TaHf<sub>3</sub>O (space group #221) / PBEsol / average volume per atom: 17.0 Å³ per atom
tin diselenide (space group #166) / LDA / optical absorption threshold at 10 per micron: 2.004 eV / reflectance at 589 nm: 35.78 % / refractive index at a wavelength of 589 nm: 3.891 / refractive index at a wavelength of 193 nm: 1.070 / imaginary refractive index (193 nm): 2.386 [measured: SnSe2 (P-3m1): refractive index 2.88 (at 589 nm, least principal value)]
CsRbLi4BiSb (space group Pmm2), at 4 GPa / HSE06 / lowest zone-centre optic mode frequency (negative when imaginary): 47.27 cm^-1
ZrSrO<sub>2</sub>S (space group #99) / PBEsol / direction-averaged hole mass m<sub>h</sub> (harmonic mean): 1.001 m_e / Hill-averaged shear modulus G<sub>H</sub>: 40.25 GPa / polycrystalline Young's modulus (Hill): 105.6 GPa / C<sub>11</sub>: 197.1 GPa / C<sub>12</sub>: 66.82 GPa
AuSr<sub>2</sub>O<sub>2</sub>I (space group #166) / r2SCAN / highest Gamma-point phonon wavenumber of the calculated cell: 591.6 cm^-1
Zn2Al (space group P-3m1) / r2SCAN-L (remark: doubtful) / avg. Fermi velocity v<sub>F</sub>: 12.12 10⁵ m/s
Ni<sub>6</sub>ZnTi (space group #65) / r2SCAN / E<sub>f</sub>: -0.21 eV/atom
InCuNiNb (space group #216), in the unit cell of HfNiCuIn / r2SCAN / average nearest-neighbor distance: 2.721 Å / average distance from the Nb site to its 8 nearest neighbors: 2.721 Å
SrAs<sub>2</sub>O<sub>6</sub> (space group #162) / HSE06 / computed bandgap: 5.59 eV
trigonal barium disilicide, ε<sub>biax</sub> = +1.5% in the (10-10) plane / SevenNet-0 (machine-learned potential) / elastic strain energy: 0.996 meV atom⁻¹ / average in-plane stress (tensile positive): 0.429 GPa
ordered InAl<sub>0.5</sub>Ga<sub>0.5</sub>BP<sub>3</sub> (space group #1) / PBEsol / bulk modulus K: 94 GPa
Te5Se3O16 (space group Pm) / HSE06+D3(BJ) (remark: doubtful: the cell isn't fully relaxed) / computed bandgap: 4.52 eV